Computed values

Q: What does MS0 give for the orthorhombic CrIn₂TeO₈(010) surface (Cmmm, no. 65) (6.9 Å thick film)?
A: The largest spin moment on one atom is 1.931 μB.